Simulation summary

With B2GP-PLYP-D3(BJ)//ωB97X-D3(BJ), we obtain for the unimolecular decomposition of MoBr₅(g) to MoBr₄(g) and Br(g) (remark: not checked against measurements) a dissociation energy at 0 K of 1.55 eV.
Calculations on the gas-phase dissociation Rh(iPr-amd)(CO)2 → Rh(CO)2 + iPr-amd (iPr-amd: N,N'-diisopropylacetamidinato) with ωB97M-V//ωB97X-D3(BJ) (remark: not checked against measurements) yield a dissociation energy at 0 K of 3.95 eV.
With r²SCAN-D4//ωB97X-D3(BJ), we obtain for the gas-phase dissociation VOCl → VCl + O (remark: not checked against measurements) a dissociation energy at 0 K of 6.46 eV.
With ωB97M-V//ωB97X-D3(BJ), we obtain for the gas-phase dissociation Al(MeCp)Me → Al(MeCp) + CH3 (remark: not checked against measurements) a dissociation energy at 0 K of 0.96 eV.
With ωB97M-V//ωB97X-D3(BJ), we obtain for the splitting of InS(g) into atomic indium and atomic sulfur (remark: not checked against measurements) a dissociation energy at 0 K of 3.01 eV.
Calculations on the unimolecular decomposition of WClBr₂(g) to WClBr(g) and Br(g) with ωB97M-V//ωB97X-D3(BJ) (remark: not checked against measurements; a ground state's spin is unsure) yield a dissociation energy at 0 K of 3.73 eV.
Calculations on the gas-phase dissociation GaH2I → GaHI + H with B2GP-PLYP-D3(BJ)//ωB97X-D3(BJ) (remark: not checked against measurements) yield a dissociation energy at 0 K of 3.17 eV.
Calculations on the gas-phase dissociation BMe2(NMe2) → BMe(NMe2) + CH3 with B2GP-PLYP-D3(BJ)//ωB97X-D3(BJ) (remark: not checked against measurements) yield a dissociation energy at 0 K of 4.24 eV.
With r²SCAN-D4//ωB97X-D3(BJ), we obtain for the unimolecular decomposition of LuBr₃(g) to LuBr₂(g) and Br(g) (remark: not checked against measurements) a dissociation energy at 0 K of 4.62 eV.
Calculations on the gas-phase dissociation BMe2(OSiMe3) → BMe2 + OSiMe3 with r²SCAN-D4//ωB97X-D3(BJ) (remark: not checked against measurements) yield a dissociation energy at 0 K of 6.07 eV.
With PBE0-D3(BJ)//ωB97X-D3(BJ), we obtain for the gas-phase dissociation AlMe2(OiPr) → AlMe2 + OiPr (remark: not checked against measurements) a dissociation energy at 0 K of 4.80 eV.
With B2GP-PLYP-D3(BJ)//ωB97X-D3(BJ), we obtain for the gas-phase dissociation GaMe2Br → GaMe2 + Br (remark: not checked against measurements) a dissociation energy at 0 K of 4.13 eV.
Calculations on the unimolecular decomposition of SO₂Br(g) to SOBr(g) and O(g) with B2GP-PLYP-D3(BJ)//ωB97X-D3(BJ) (remark: not checked against measurements) yield a dissociation energy at 0 K of 3.66 eV.
With ωB97M-V//ωB97X-D3(BJ), we obtain for cleavage of the WOCl₄–AsH₃ bond in gas-phase WOCl₄(AsH₃) (remark: not checked against measurements) a dissociation energy at 0 K of 0.32 eV.
Calculations on the gas-phase dissociation AlMe2(NH2) → AlMe2 + NH2 with r²SCAN-D4//ωB97X-D3(BJ) (remark: not checked against measurements) yield a dissociation energy at 0 K of 4.44 eV.
Calculations on the gas-phase dissociation TaO(OMe)2 → Ta(OMe)2 + O with r²SCAN-D4//ωB97X-D3(BJ) (remark: not checked against measurements; a ground state's spin is unsure) yield a dissociation energy at 0 K of 7.94 eV.
With PBE0-D3(BJ)//ωB97X-D3(BJ), we obtain for the gas-phase dissociation ScCl3(SMe2) → ScCl3 + Me2S (remark: not checked against measurements) a dissociation energy at 0 K of 1.38 eV.
Calculations on the gas-phase dissociation B(OH)3 → B(OH)2 + OH with CCSD(T)//ωB97X-D3(BJ) (remark: not checked against measurements) yield a dissociation energy at 0 K of 6.30 eV.
Calculations on the gas-phase dissociation TiH2 → TiH + H with CCSD(T)//ωB97X-D3(BJ) (remark: not checked against measurements) yield a dissociation energy at 0 K of 2.79 eV.
Calculations on the gas-phase dissociation Rh(acac) → Rh + acac (acac: acetylacetonato) with PBE0-D3(BJ)//ωB97X-D3(BJ) (remark: not checked against measurements; a ground state's spin is unsure; an atom's spin-orbit lowering may be too small) yield a dissociation energy at 0 K of 3.22 eV.
Calculations on the gas-phase dissociation Co(O)H → CoH + O with PBE0-D3(BJ)//ωB97X-D3(BJ) (remark: not checked against measurements) yield a dissociation energy at 0 K of 3.87 eV.
With B2GP-PLYP-D3(BJ)//ωB97X-D3(BJ), we obtain for the unimolecular decomposition of YCl₃(C₂H₄)(g) to YCl₂(C₂H₄)(g) and Cl(g) (remark: not checked against measurements) a dissociation energy at 0 K of 4.87 eV.
Calculations on the gas-phase dissociation Cp → C5H4 (SMILES [C]1C=CC=C1) + H (parent molecule: cyclopentadienyl radical) with CCSD(T)//ωB97X-D3(BJ) (remark: not checked against measurements) yield a dissociation energy at 0 K of 4.81 eV.
With PBE0-D3(BJ)//ωB97X-D3(BJ), we obtain for the gas-phase dissociation nPr → C3H6 + H (parent molecule: propyl radical) (remark: not checked against measurements) a dissociation energy at 0 K of 1.49 eV.
Calculations on cleavage of the TiF–NH₂ bond in gas-phase TiF(NH₂) with B2GP-PLYP-D3(BJ)//ωB97X-D3(BJ) (remark: not checked against measurements) yield a dissociation energy at 0 K of 4.04 eV.
With PBE0-D3(BJ)//ωB97X-D3(BJ), we obtain for the gas-phase dissociation Ir(acac)(CO)2 → Ir(CO)2 + acac (acac: acetylacetonato) (remark: not checked against measurements) a dissociation energy at 0 K of 4.52 eV.
With r²SCAN-D4//ωB97X-D3(BJ), we obtain for cleavage of the TiCl₄–PH₃ bond in gas-phase TiCl₄(PH₃) (remark: not checked against measurements) a dissociation energy at 0 K of 0.16 eV.
With B2GP-PLYP-D3(BJ)//ωB97X-D3(BJ), we obtain for the gas-phase dissociation MoCl3(NEt2) → MoCl2(NEt2) + Cl (remark: not checked against measurements) a dissociation energy at 0 K of 3.53 eV.
Calculations on the gas-phase dissociation GaMe(OtBu) → GaMe + OtBu with PBE0-D3(BJ)//ωB97X-D3(BJ) (remark: not checked against measurements) yield a dissociation energy at 0 K of 2.35 eV.
With PBE0-D3(BJ)//ωB97X-D3(BJ), we obtain for the gas-phase dissociation Sn(NHMe)(NEtMe) → Sn(NHMe) + NEtMe (remark: not checked against measurements) a dissociation energy at 0 K of 2.50 eV.
With B2GP-PLYP-D3(BJ)//ωB97X-D3(BJ), we obtain for cleavage of the SiF₂–CF₃ bond in gas-phase Si(CF₃)F₂ (remark: not checked against measurements) a dissociation energy at 0 K of 1.40 eV.
With CCSD(T)//ωB97X-D3(BJ), we obtain for the unimolecular decomposition of SiF₂Cl₂(g) to SiF₂Cl(g) and Cl(g) (remark: not checked against measurements) a dissociation energy at 0 K of 4.94 eV.